Computed values

formula  space group  case  functional  remark  result
NiAl  Pm-3m, No. 221  freestanding 0.91-nm-diameter nanowire oriented along the [100] direction, wire stoichiometry Al8Ni8, 16 atoms in the 1D unit cell  r2SCAN  magnetic here, unlike the bulk, perhaps spuriously; functionals differ widely on its moments  largest atomic magnetic moment 0.47 μB; lowest atomic magnetic moment (negative if opposed to the largest) -0.47 μB; net sum of the atomic magnetic moments (per 16-atom cell) 0.00 μB
yttrium-doped Hf0.5Zr0.5O2, antipolar orthorhombic phase (Pbca), 6.25% of cation sites doped, 1.56% of oxygen sites vacant as compensation  -  in-plane lattice fixed to the polar phase's (111) plane at -1% biaxial strain, most stable orientation of this phase, one Hf15Zr15Y2O63 special quasirandom structure  r2SCAN  not checked against measurements  energy relative to the polar Pca21 film -9.8 meV per formula unit
beta-Ga2O3  C2/m, No. 12  gallium–aluminum complex (Ga_i–Al_Ga), q = +1, 4-fold coordinated Ga site, host Ga–O bond lengths 1.84–1.87 Å  r2SCAN  such values missed their lab check  initial-state O 1s binding-energy shift from the perfect crystal (one atom 1.4 Å from the defect's centre, the lower in value of 2 sorts there) 0.09 eV; initial-state O 1s binding-energy shift from the perfect crystal (one atom 1.4 Å from the defect's centre, the higher in value of 2 sorts there) 1.00 eV; initial-state O 1s binding-energy shift from the perfect crystal (mean over 4 atoms 2.6 Å from the defect's centre) 0.15 eV; initial-state O 1s binding-energy shift from the perfect crystal (mean over 2 atoms 3.7 Å from the defect's centre) 0.53 eV; initial-state O 1s binding-energy shift from the perfect crystal (one atom 4.2 Å from the defect's centre, the 3rd highest in value of 3 sorts there) 0.16 eV; initial-state O 1s binding-energy shift from the perfect crystal (one atom 4.2 Å from the defect's centre, the 2nd highest in value of 3 sorts there) 0.27 eV
Rh(CH2CHCH2)(CO)2 + O → Rh(CO)2 + CH2CHCH2O reaction with all species adsorbed on Rh(111)  -  -  harmonic transition-state theory on RPBE//rev-vdW-DF2  the saddle is only one stage's, and another may be higher; DFT didn't follow the whole path  log10 of the forward rate constant in s⁻¹ (200 °C, per site at unit coverages) -5.7; log10 of the forward rate constant in s⁻¹ (300 °C, per site at unit coverages) -2.4; log10 of the forward rate constant in s⁻¹ (400 °C, per site at unit coverages) -0.1; log10 of the backward rate constant in s⁻¹ (300 °C, per site at unit coverages) 6.7
otherwise H-covered (000-1) surface of 4H-SiC  -  reaction SiH3Cl(g) → SiH3* + Cl* (dissociative adsorption) at two neighbouring top atoms (bare C and bare C), in-plane supercell area 0.98 nm²  transition-state theory on r2SCAN+rVV10  this method missed its lab check on barriers; a spin crossing wasn't calculated; its electronic state is in doubt  log10 of the rate of crossing the barrier in s⁻¹ (from the gas at 1 Torr, per free site, 1100 °C) 1.6; log10 of the rate of crossing the barrier in s⁻¹ (from the gas at 1 Torr, per free site, 1350 °C) 1.8; log10 of the rate of crossing the barrier in s⁻¹ (from the gas at 1 Torr, per free site, 1600 °C) 2.0
splitting of Si(OSiH3)2F-OSiH3 (SiO2 model cluster) at the Si–O bond by H2O2 (its O–O bond remaining unbroken) under aqueous conditions  -  with 3 extra explicit water molecules and 1 M etchant, via an associative route other than the lowest route identified  ωB97M-V/SMD//B3LYP-D4  this method missed its lab check  Gibbs energy barrier at 25 °C (largest rise from the reactants or any minimum reached first) 84.5 kJ/mol
one Pd atom on free-standing monolayer 1H-MoS2 with one S vacancy in the upper face  -  where it lands from above, in a periodic sheet of 80 atoms  HSE06+rVV10 on r2SCAN+rVV10 geometries  -  highest filled level relative to the vacuum (on the atom's side) -6.30 eV; lowest empty level relative to the vacuum (on the atom's side) -4.31 eV
aqueous oxidation of the Si-C bond of Si(OH)3-CH3 (a cluster model of a low-k organosilicate) by peracetic acid  -  multistep oxidation in 1 M etchant with 3 extra explicit solvent waters  LC-ωPBE-D3(BJ)/SMD//B3LYP-D4  this method missed its lab check; the change with temperature is unreliable  log10 of the Eyring rate per bond in s⁻¹ (80 °C, 1 mol/L of etchant) -15.6